Calculated properties

compound, symmetry, functional, shear modulus [GPa], E-modulus [GPa]
ordered Sn₀.₅Ge₀.₅C₃, "P6₃mc, no. 186", PBEsol, 10, 29
Al10Si2O19, Pm, r2SCAN, 69, 176